Calculations on Ba₂CuScO₄ (P4/mmm) with r2SCAN0 (remark: without LO-TO splitting) yield an ω_max(Γ) of 694 1/cm.